Calculated properties

[HSE] NiV (Pnma), Au-on-Ni substitution (11-fold site), 1 in 16: DOS near E_F (about ±0.4 eV) = 0.604 states/eV per atom
[rev-vdW-DF2] CuS2SeY4 (P2/m): DOS near E_F (about ±0.4 eV) = 0.529 states/eV per atom
[HSE] MnPt2Ta (I4/mmm): DOS near E_F (about ±0.4 eV) = 0.415 states/eV per atom, spin polarization around the Fermi energy = -42.68 %, largest local spin magnetic moment μ_spin = 3.909 μB
[GGA-PBEsol] Ba6RhSb2 (P31m), neutral Rh-on-Sb antisite defect, 27-atom cell: DOS near E_F (about ±0.4 eV) = 0.805 states/eV per atom
[r2SCAN+SOC] Ag2BeSnTe4 (I-42m) (remark: doubtful: the average over energy may be far from the value at the Fermi level itself, and can even change the other way): DOS near E_F (about ±0.4 eV) = 0.174 states/eV per atom
[MS1] In5S7 (C2/m), Te substituting for S (site 3 of 4), 1 in 21: DOS near E_F (about ±0.4 eV) = 0.149 states/eV per atom
[rVV10] BiGeTe3 (P-1): DOS near E_F (about ±0.4 eV) = 0.577 states/eV per atom
[LDA] CrMo2N4Nb (P3m1), Sb-on-Nb substitution, 1 in 4: DOS near E_F (about ±0.4 eV) = 0.459 states/eV per atom
[r²SCAN] Al4Cu3La2Zn (P-4m2), neutral Al vacancy (site 2 of 3), 30-atom cell: DOS near E_F (about ±0.4 eV) = 0.564 states/eV per atom
[TM] Sb10Se3 (R-3m): DOS near E_F (about ±0.4 eV) = 0.158 states/eV per atom
[r2SCAN+rVV10] Ag3Ni2O6Pt (C2/m): DOS near E_F (about ±0.4 eV) = 0.328 states/eV per atom, spin polarization around the Fermi energy = 89.13 %, largest local spin magnetic moment μ_spin = 1.374 μB
[HSE12s] Sn8Si7C (P1), Ga substituting for Si (site 7 of 7), 1 in 14: DOS near E_F (about ±0.4 eV) = 0.103 states/eV per atom
[HLE17] Ga2MgRh2Zn (P-3m1): DOS near E_F (about ±0.4 eV) = 0.412 states/eV per atom
[LDA] Cu2SeY2 (P-6m2): DOS near E_F (about ±0.4 eV) = 0.614 states/eV per atom
[r²SCAN] Sr3Ta2O7 (I4/mmm), neutral O vacancy (site 3 of 3), 24-atom cell: DOS near E_F (about ±0.4 eV) = 0.293 states/eV per atom
[LDA] Al2CaZn2 (P4/nmm), Sn-on-Zn substitution (5-fold site), 25% Sn: DOS near E_F (about ±0.4 eV) = 0.287 states/eV per atom
[r²SCAN] ordered In4.5Ga0.5Sn (P4/mmm): DOS near E_F (about ±0.4 eV) = 0.462 states/eV per atom
[r²SCAN] Ba2Cu4GeSb3 (C222), Pb-on-Sb substitution (4-fold site), 1 in 9: DOS near E_F (about ±0.4 eV) = 0.352 states/eV per atom
[GGA-PBEsol] Cu2Pt7 (P-31m), Mn-on-Cu substitution, 1 in 6: DOS near E_F (about ±0.4 eV) = 1.037 states/eV per atom, spin polarization around the Fermi energy = 6.10 %, net magnetic moment of the simulation cell (spin only) = 4.274 μB, largest local spin magnetic moment μ_spin = 3.723 μB
[HSE] Zr3Ta2Ti3Si8 (Pm), neutral Ti vacancy (site 3 of 3), 32-atom cell: DOS near E_F (about ±0.4 eV) = 0.333 states/eV per atom
[HSE] NiPt2AgCu4 (Pmm2): DOS near E_F (about ±0.4 eV) = 0.399 states/eV per atom, Ni3AgCu4–Pt3AgCu4 mixing energy (Pmm2 endmembers as reference) = 34.00 meV atom⁻¹
[r2SCAN+rVV10+SOC] SSe3Te2Zr3 (P3m1), Nb-on-Zr substitution (site 3 of 3), 1 in 12: DOS near E_F (about ±0.4 eV) = 0.302 states/eV per atom
[GGA-PBEsol] La3Sb (Pm-3m), Ge-on-Sb substitution, 1 in 8: DOS near E_F (about ±0.4 eV) = 1.131 states/eV per atom
[GGA-PBEsol] AlIn2 (C2/c), Cd-on-Al substitution, 1 in 8 (remark: doubtful): DOS near E_F (about ±0.4 eV) = 0.407 states/eV per atom